compound	symmetry	system	method	remark	result
cubic CoSi2	Fm-3m	potassium diffusion via vacancies, occupying the Si lattice site, associated with a missing Si atom	DFT-r2SCAN	-	QTAIM (Bader) net atomic charge of K at the saddle point 0.61 e; μ(K) at the transition state 0 μB; defect relaxation volume in the saddle-point configuration 12.4 Å3; shortest K–Co separation in the transition-state geometry 2.61 Å; shortest K–Si separation in the transition-state geometry 2.64 Å
substitutional K on the Zr site in amorphous Zr41Si11N48	-	mean of the per-site values	DFT-r2SCAN	a learned potential made the glass	Bader charge on the K atom 0.69 e; atoms-in-molecules (AIM) volume of K 15.6 Å3; magnetic moment on K 0 μB; d_NN of K 2.48 Å
TaN	P-6m2	K migration by the vacancy mechanism, on Ta's site, paired with a vacancy of Ta	DFT-r2SCAN	a structure wasn't relaxed in its final electronic state	QTAIM (Bader) net atomic charge of K at the saddle point 0.59 e; μ(K) at the transition state 0.08 μB; defect relaxation volume in the saddle-point configuration 4.9 Å3; shortest K–N separation in the transition-state geometry 2.33 Å; shortest K–Ta separation in the transition-state geometry 2.83 Å
orthorhombic ZrSi2	Cmcm	K_Si defect, most stable of the symmetry-inequivalent sites	DFT-r2SCAN	-	Bader charge on K 0.54 e; magnetic moment on the K atom 0 μB; Ω_rel 17.2 Å3; minimum K-Si distance 2.83 Å; minimum K-Zr distance 2.97 Å
single interstitial K atom in a-Ti35Al15N50	-	optimized from starting points in the largest free-volume pockets, avg. over sites	DFT-r2SCAN	a learned potential made the glass	QTAIM charge of K at the saddle point of the hop with the smallest migration barrier 0.66 e; volume enclosed by the zero-flux surfaces around K at the lowest-barrier hop's saddle point 14.5 Å3; local moment on the K atom at the top of the lowest migration barrier 0 μB; NN distance of K (saddle point, lowest-barrier hop) 2.45 Å
substitutional K on the Zr site in amorphous Ru50Zr50	-	mean of the per-site values	DFT-r2SCAN	a learned potential made the glass	Bader charge on the K atom 0.56 e; atoms-in-molecules (AIM) volume of K 15.2 Å3; magnetic moment on K 0 μB; d_NN of K 3.02 Å